Computed values

formula  case  method  remark  result
amorphous multicomponent oxide with In, Ga and Zn cations in a mole ratio of 2:2:1  Ga atom (bonded to 4 O; 2.89 Å from the defect) at interstitial H (charge +1; as a hydroxyl; nearest metals Zn at 2.4 Å, In at 2.6 Å, In at 2.7 Å, Zn at 2.8 Å and Ga at 2.9 Å)  LAK on r²SCAN geometries  such values missed their lab check; a learned potential made the glass  gallium-71 quadrupolar coupling C_Q 20.7 MHz
amorphous Ga2O3  Ga atom (bonded to 5 O; 3.89 Å from the defect) at interstitial H (charge -1; as a hydroxyl; nearest metals Ga at 2.4 Å, Ga at 2.4 Å, Ga at 2.8 Å, Ga at 3.0 Å and Ga at 3.3 Å)  LAK on r²SCAN geometries  such values missed their lab check; a learned potential made the glass; metals trap two of the electrons, and in HSE06 such forms are almost never as stable as charge +1; includes a lasting rearrangement of the glass  gallium-71 quadrupolar coupling C_Q -7.2 MHz
amorphous multicomponent oxide with In, Ga and Zn cations in a mole ratio of 1:3:2  Ga atom (bonded to 5 O at 1.84 to 1.99 Å), no defects, quench #3  r²SCAN  such values missed their lab check; a learned potential made the glass; the sign means little, as η is near 1  gallium-71 quadrupolar coupling C_Q -7.0 MHz; asymmetry parameter of the nuclear quadrupole interaction 0.92
amorphous gallium zinc oxide with an atomic Ga:Zn ratio of 1:5  Ga atom (bonded to 4 O; 3.05 Å from the defect) at interstitial H (charge -1; as a hydroxyl; nearest metals Zn at 2.2 Å, Ga at 2.3 Å, Zn at 2.5 Å, Zn at 2.6 Å and Zn at 2.7 Å)  HSE06 on r²SCAN geometries  such values missed their lab check; a learned potential made the glass; metals trap two of the electrons, and in HSE06 such forms are almost never as stable as charge +1; includes a lasting rearrangement of the glass  gallium-71 quadrupolar coupling C_Q 14.6 MHz